First-principles data

1. Rb2Se5 in #12: WC direction-averaged hole mass mh (harmonic mean) 0.468 m_e, arithmetic mean of the Voigt and Reuss shear moduli 11.28 GPa, E_Hill 28.64 GPa, isotropic Poisson ratio (VRH) 0.270, isotropic aggregate VP 2.844 km/s
2. LiAg3Lu4Te8 in #164: r2SCAN direction-averaged hole mass mh (harmonic mean) 0.247 m_e, excess enthalpy over a mechanical mixture of P-3m1 LiLuTe2 and P-3m1 AgLuTe2 1.214 meV/atom
3. CoAsO4 in #12: r2SCAN+D3(BJ) (remark: doubtful) direction-averaged hole mass mh (harmonic mean) 4.154 m_e
4. RbMg3CdP3 in #25: PBEsol (remark: doubtful) direction-averaged hole mass mh (harmonic mean) 0.862 m_e